Simulation summary

anatase (TiO2), N on the O site (NO), N↑ − N↓ equivalent to 2 μB at q = +3 and 1 μB at q = +2, higher-lying local minimum at q = +3
functional: DD-r²SCAN
remark: one charge is never the lowest (negative U)
mass-weighted atomic displacement between the relaxed +3 and +2 charge states: 4.56 amu^½ Å
largest atomic displacement between the +3 and +2 charge states: 0.73 Å

parallel bilayer CaCl2 (CdI2 prototype) in the laterally shifted AbC BcA stacking, atomic planes listed from the bottom, A/B/C for anions and a/b/c for cations
functional: LDA
remark: not checked against measurements
interlayer sliding energy measured from the AbC AbC registry: -14.96 meV per unit cell
interlayer separation measured between the facing planes of atoms: 2.731 Å
ω_shear (rigid layers): 26.9 cm^-1
out-of-plane rigid-layer mode frequency: 43.3 cm^-1

wurtzite-phase Al0.67Sc0.33N (0001) layer between two grounded Ti-terminated TiN (111) contacts, 8 cation planes thick, ordered alloy with zigzag chains of the rarer cation, rock-salt TiN strained to fit the film, abrupt single-domain model, with Nb in place of the metal of the electrode's first plane at its top interface, at the bottom electrode
functional: PBEsol with a finer k-mesh on r²SCAN+rVV10 geometries
remark: the same calculation in r2SCAN+rVV10 missed its lab check; the electrode is strained by up to 5.6%; includes any change in the interface's bonding
n-type SBH difference between polarization states (away from minus toward the electrode): -0.98 eV

a-In–Ga–Zn–O with cation ratio In:Ga:Zn = 1:2:1, In atom (bonded to 4 O; to 5 O without the defect; 2.44 Å from the defect) at an O vacancy (charge +2; the missing O was bonded to 2 In and 1 Ga; nearest metals Ga at 2.4 Å, In at 2.4 Å, In at 2.4 Å, Zn at 3.0 Å and In at 3.6 Å)
functional: r²SCAN
remark: such values missed their lab check, which had only other elements; a learned potential made the glass
C_Q(¹¹⁵In): -309 MHz
quadrupolar asymmetry parameter ηQ: 0.25